{"formula": "Sb2SSeTe", "sg": "R3m", "case": "under biaxial strain of +1.5% in the (0001) plane, other dimensions fixed", "xc": "PBE+D3(BJ)", "remark": "doubtful", "static relative permittivity": 153.1}
{"formula": "AlInN2", "sg": "P3m1", "case": "uniaxial [0001] strain of +0.5%", "xc": "DFT-PBEsol", "remark": "doubtful", "static relative permittivity": 11.0}
{"formula": "alpha-silicon nitride", "sg": "P31c", "case": "(0001) in-plane biaxial strain of -2.4%", "xc": "r²SCAN+D3(BJ)-ATM", "static relative permittivity": 7.7, "measured": "unstrained Si3N4 (α, P31c): static permittivity 7.68 (CVD, at 35 GHz, density 3.15 g/cm3)"}
{"formula": "Zn3MgO4", "sg": "P3m1", "xc": "r²SCAN+D3(BJ)-ATM", "static relative permittivity": 7.9}
{"formula": "HZO", "sg": "Pban", "xc": "DFT-PBEsol", "remark": "doubtful", "static relative permittivity": 58.6, "measured": "Hf0.5Zr0.5O2 (alloy, mixed orthorhombic/tetragonal): static permittivity 61 (298 K, 10 nm ALD film, oxygen-deficient (0.1 s ozone dose), 1 kHz, zero bias, small-signal capacitance)"}
{"formula": "MgZnO2", "sg": "P-4m2", "case": "+2% biaxial strain in the (001) plane, other dimensions held", "xc": "DFT-PBE", "static relative permittivity": 8.3}
{"formula": "zinc metastannate", "sg": "R32", "case": "optimized starting from the rhombohedral R3 phase", "xc": "DFT-PBEsol", "remark": "doubtful", "static relative permittivity": 14.9}
{"formula": "3C-SiC", "sg": "F-43m", "case": "at 4 GPa", "xc": "DFT-PBE", "static relative permittivity": 10.3, "measured": "SiC (3C, F-43m) at ambient pressure: static permittivity 10"}